Compound & Symmetry & System & Functional & Remark & Result & lab value \\
\hline
stannite Cu2CdSnSe4 & I-42m & Mn substituting for Cu, 25% Mn & DFT-HSE06 & doubtful: the moment doesn't fit the electron count, so bands are partly filled on this k-mesh & calculated maximum gap around the Fermi energy 0.473 eV; calculated energy separation between the highest filled and lowest empty states 0.000 eV; total spin moment per cell 4.75 μB; largest atomic spin magnetic moment 4.453 μB & undoped Cu2CdSnSe4 (stannite, I-42m): band gap 0.9 eV (298 K) \\
Al$_3$BInP$_5$ & Cm & - & PET-OMat-S (machine-learned potential) & - & V/N 20.1 Å³ per atom & - \\
BaB2GeO6 & R-3 & Al substituting for Ge, 1 in 7 & DFT-HSE06 & - & calculated maximum gap around the Fermi energy 5.328 eV; calculated energy separation between the highest filled and lowest empty states 0.483 eV; total spin moment per cell 1 μB; largest atomic spin magnetic moment 0.095 μB & - \\
ordered V$_3$W$_{0.5}$Mo$_{0.5}$ & Amm2 & neutral molybdenum vacancy defect, calculated in a cell of 32 atoms & DFT-r2SCAN & - & density of states N(E) averaged over approximately E$_F$ ± 0.4 eV 1.289 states/eV per atom & - \\
GaLaPd$_4$ & Cmmm & zinc at the gallium position, 1 in every 6 substituted & r²SCAN+SOC & doubtful: it includes the strain energy of another functional's geometry & ΔE$_{sub}$ 0.47 eV & - \\
IrSi$_3$Tb & I4mm & - & HSE12 & - & calculated energy gap 0.00 eV & - \\
S$_2$Se$_2$TaW & P3m1 & neutral selenium on the tungsten site, 24-atom supercell, elemental reference states & r²SCAN+rVV10 & doubtful: it includes the strain energy of another functional's geometry & formation energy 5.09 eV & - \\
wurtzite CdSe & P6$_3$mc & titanium at the cadmium position, 25% Ti doping & r²SCAN+SOC & - & total spin moment per cell 1.978 μB; largest atomic spin magnetic moment 1.604 μB; maximum magnitude of the site-projected orbital moment 0.027 μB & - \\
In$_3$Mg$_2$S$_8$Ti & R-3m & neutral magnesium vacancy defect, 28-atom supercell, elemental reference states & DFT-r2SCAN & - & formation energy 3.21 eV & - \\
orthorhombic F$_3$Gd(010) slab & - & film thickness 10.4 Å & DFT-r2SCAN & - & electron affinity χ 3.24 eV & - \\
CuF$_{11}$NaZr$_2$ & P-1 & neutral fluorine vacancy defect (site 3 of 6), calculated in a cell of 30 atoms & DFT-PBEsol & - & calculated maximum gap around the Fermi energy 2.442 eV; calculated energy separation between the highest filled and lowest empty states 0.000 eV & - \\
Cd$_3$Mg$_2$Se$_2$Te$_3$ & Cm & neutral lithium interstitial defect, calculated in a cell of 30 atoms & DFT-r2SCAN & - & maximum change in position of a host atom 0.247 Å & - \\
Ge$_3$O$_8$Zn$_2$ & C2/m & - & DFT-PBEsol & - & calculated lowest direct band-gap energy E$_{dir}$ 2.152 eV & - \\
HfTiMoCu & P4mm & - & DFT-r2SCAN & - & unit-cell parameter a 3.252 Å; c 6.171 Å & - \\
Cd$_2$S$_2$TeZn(11-20) slab & P3m1 & film thickness 6.2 Å & vdW-DF2 & doubtful: it includes the strain energy of another functional's geometry & surface energy 0.24 J m⁻² & - \\
GeNi$_2$SiTa$_2$(010) slab & Pmc2$_1$ & film thickness 14.1 Å & SevenNet-0 (machine-learned potential) & - & surface energy 1.95 J m⁻² & - \\
Sc8Hf2Zr & P-1 & (110) surface, 8.6 Å film & DFT-r2SCAN & - & electron work function 3.09 eV & - \\
HfNiSi & R-3m & neutral hafnium on the nickel site (7-fold site), 36-atom supercell, elemental reference states & DFT-HSE06 & doubtful: it includes the strain energy of another functional's geometry & formation energy 6.14 eV & - \\
AgCa$_2$NRh & P4/mmm & neutral silver vacancy defect, 30-atom supercell, elemental reference states & DFT-PBEsol & - & formation energy 0.52 eV & - \\
CdMgSe$_3$Zn & P6$_3$mc & - & DFT-HSE06 & - & V/N 26.2 Å³ per atom & - \\
Cu$_{13}$Pt$_2$(100) slab & P-1 & film thickness 10.6 Å & DFT-HSE06 & - & density of states N(E) averaged over approximately E$_F$ ± 0.2 eV 0.252 states/eV per atom & - \\
Ba2PoMnO6 & Fm-3m & - & DFT-PBEsol & not the ground state & largest atomic spin magnetic moment 2.564 μB; Poisson's ratio ν$_H$ in the Hill approximation 0.271; longitudinal sound velocity v$_l$ (polycrystalline) 5.848 km s⁻¹; speed of sound (shear waves, polycrystal) 3.276 km s⁻¹; Debye temperature (elastic) 451.6 K & - \\
AuAg5Zn6 & Cmmm & (010) surface, 19.7 Å film & PET-OMat-S (machine-learned potential) & - & surface energy 0.74 J m⁻² & - \\
Ga6AlSb7 & P1 & Zn substituting for Ga (site 5 of 6), 1 in 12 & DFT-HSE06 & - & calculated maximum gap around the Fermi energy 0.992 eV; calculated energy separation between the highest filled and lowest empty states 0.000 eV & - \\
Se$_4$Ti$_3$ & P6$_3$/m & - & v2-sregTM & doubtful: the average over energy may be far from the value at the Fermi level itself, and can even change the other way & density of states N(E) averaged over approximately E$_F$ ± 0.4 eV 0.620 states/eV per atom & - \\
Ta$_2$W & P-3m1 & - & DFT (LDA) & - & density of states N(E) averaged over approximately E$_F$ ± 0.2 eV 0.979 states/eV per atom; average band velocity magnitude at E$_F$ 4.696 10⁵ m/s & - \\
Sc4STe5 & C2/m & - & DFT-r2SCAN & - & calculated energy gap 0.00 eV & - \\
GeLiLuNi(110) slab & F-43m & film thickness 4.3 Å & HLE16 & - & electron work function 3.14 eV & - \\
Mg$_3$O$_8$V$_2$ & R-3m & - & DFT-HSE06 & - & V/N 10.9 Å³ per atom & - \\
Al$_4$C$_6$HfZr$_2$(0001) slab & R-3m & film thickness 16.3 Å & DFT-r2SCAN & - & calculated energy gap 0.00 eV & - \\
CoNiZr$_4$ & I422 & - & DFT-HSE06 & doubtful: it includes the strain energy of another functional's geometry & formation energy per atom -0.14 eV per atom & - \\
ordered W$_{0.375}$Mo$_{0.625}$ & P4mm & - & HSE12 & - & density of states N(E) averaged over approximately E$_F$ ± 0.4 eV 0.353 states/eV per atom & - \\